First-principles data

| compound | space group | case | functional | result |
|---|---|---|---|---|
| ordered Ga$_{0.5}$Al$_{0.5}$As$_{0.5}$P$_{0.5}$ | Cm | -1.5% uniaxial deformation along [100] | r2SCAN meta-GGA | m$_h$* (harmonic average over directions) 0.254 m_e; E$_{strain}$ 1.998 meV/atom; uniaxial stress (+ tensile, − compressive) -1.971 GPa |
| B4 magnesium oxide | - | under 4.5 GPa pressure | PW91 | m$_h$* (harmonic average over directions) 0.872 m_e |